| compound | symmetry | system | functional | remark | result |
|---|---|---|---|---|---|
| Al2SeS | - | selenium-site arsenic in a sheet, on 1 of 9 sublattice sites | GGA-PBEsol | - | largest atomic spin magnetic moment 0.230 Bohr magnetons |
| La2B3C | Amm2, #38 | - | SevenNet-0 (machine-learned potential) | - | V/N 18 Å³/atom |
| CdInAlO4 | R3m, #160 | (11-20) facet, 6.7 Å thick film | PBEsol+D3(BJ) | - | CBM depth below vacuum 4.8 eV |
| AgCd | - | (11-20) thin film, about 8 Å thick, with copper in place of the outermost silver | revPBE | doubtful | density of states within about 0.2 eV of the Fermi energy 0.509 states/eV per atom |
| CoNiGe2Si2 | R-3m, #166 | - | PET-OMat-S (machine-learned potential) | - | G_VRH 39.92 GPa; Hill-averaged Young's modulus 109.4 GPa; C11 194.7 GPa; C12 109.8 GPa; C13 116.0 GPa; C33 187.1 GPa |
| Ta2TiC3 | Immm, #71 | (001) facet, 18.8 Å thick film | GGA-PBE | - | nearest-neighbor distance averaged over all atoms 2.181 Å; slab thickness d between the centres of the outermost atoms 17.25 Å; shortest nearest-neighbor distance 2.089 Å |
| Ga2TeSe | P-3m1 | neutral Te vacancy, 32-atom cell | PBE+D3(BJ) | - | mean outward relaxation of the nearest neighbours around the defect -0.295 Å; maximum host-atom displacement Δr_max 0.311 Å |
| Co3NiSi8 | Pm-3m, #221 | - | rSCAN | - | density of states within about 0.4 eV of the Fermi energy 0.264 states/eV per atom |
| GeSi3C3Sn | R3m, #160 | (11-20) facet, 6.7 Å thick film | GGA-PBE | doubtful: it includes the strain energy of another functional's geometry | E_surf 1.0 J m⁻² |
| CsCNS | - | (100) thin film, about 8 Å thick, with selenium in place of the outermost sulfur | PBE+D3(BJ) | - | CBM depth below vacuum 1.5 eV |
| GaAlBi2 | P3m1 | neutral Al vacancy, 36-atom cell | r²SCAN | - | density of states within about 0.4 eV of the Fermi energy 0.232 states/eV per atom |
| LiCu2P2 | I4/mmm | (100) surface, 3.9 Å film | GGA-PBE | - | E_surf 0.7 J m⁻² |
| BiSbO4 | Cmmm, #65 | neutral oxygen vacancy (2-fold site), relative to the pure elements, supercell of 24 atoms | AM05 | doubtful: it includes the strain energy of another functional's geometry | defect formation enthalpy ΔH_f 2.3 eV |
| BaCO3 | C2/m, #12 | carbon-site boron, doped with 16.7% boron | GGA-PBEsol | doubtful | total spin magnetic moment of the cell 1 Bohr magnetons; largest atomic spin magnetic moment 0.167 Bohr magnetons |
| InAl4P3As2 | R3m, #160 | - | PET-OMat-S (machine-learned potential) | - | G_VRH 39.73 GPa; Hill-averaged Young's modulus 100.3 GPa; C11 130.3 GPa; C12 44.43 GPa; C13 35.90 GPa; C33 141.7 GPa |
| Hf2CO | R-3m, #166 | neutral hafnium vacancy, 28-site supercell | GGA-PBEsol | - | density of states within about 0.4 eV of the Fermi energy 0.247 states/eV per atom |